We ran PET-OMAD-S (machine-learned potential) on cubic AlPtMo6 (space group Pm-3) and found that its v_L (polycrystal) is 6.174 km/s, its speed of sound (shear waves, polycrystal) is 3.417 km/s and its Debye temperature from elastic constants is 459.1 K.